{"compound": "NaC", "space_group": "Immm", "system": "Mg_Na center, site fraction 1/16", "method": "AM05", "remark": "doubtful: it includes the strain energy of another functional's geometry", "substitution energy [eV]": 1.05}
{"compound": "Cd3Se2Te", "space_group": "Imm2", "system": "S_Se center, site fraction 1/10", "method": "HSE06", "remark": "doubtful: it includes the strain energy of another functional's geometry", "substitution energy [eV]": 0.03}
{"compound": "NiAs-type CuSn", "system": "As_Cu center, site fraction 1/16", "method": "PBEsol", "substitution energy [eV]": 0.78}
{"compound": "D88 Zr5Si3", "system": "Zn_Si center, site fraction 1/12", "method": "r2SCAN", "remark": "doubtful", "substitution energy [eV]": 1.72}
{"compound": "Zn3NbTi2", "space_group": "P4/mmm", "system": "vanadium on the Ti site, site fraction 1/8", "method": "r2SCAN+D3(BJ)", "remark": "doubtful: it includes the strain energy of another functional's geometry", "substitution energy [eV]": -0.19}
{"compound": "Si7GeSn6", "space_group": "Imm2", "system": "Mg_Sn center (site 6 of 6), site fraction 1/12", "method": "PBEsol", "remark": "doubtful", "substitution energy [eV]": 1.32}
{"compound": "AlIn7P2Sb6", "space_group": "Pm", "system": "Hf_In center (site 3 of 7), site fraction 1/14", "method": "AM05", "remark": "doubtful: it includes the strain energy of another functional's geometry", "substitution energy [eV]": 0.94}
{"compound": "Ge2Bi2Te5", "space_group": "R3m", "system": "Sb_Bi center (site 2 of 2), site fraction 1/8", "method": "rev-vdW-DF2", "substitution energy [eV]": 0.21}
{"compound": "BaY2O4", "space_group": "Cmcm", "system": "Sc substituting for Ba, 1 in 4", "method": "PET-MAD-S 1.6 (machine-learned potential)", "substitution energy [eV]": 0.50}
{"compound": "Zr7P4", "space_group": "P-1", "system": "Se_P center (site 4 of 4), site fraction 1/16", "method": "MACE-MPA-0 (machine-learned potential)", "substitution energy [eV]": 0.74}
{"compound": "SnTi3", "space_group": "Pm-3m", "system": "As_Sn center, site fraction 1/8", "method": "PET-MAD-S 1.6 (machine-learned potential)", "substitution energy [eV]": -0.90}
{"compound": "ZnPd7As2Te2", "space_group": "I4/mmm", "system": "Al_As center, site fraction 1/4", "method": "HSE06", "remark": "doubtful: it includes the strain energy of another functional's geometry", "substitution energy [eV]": 0.22}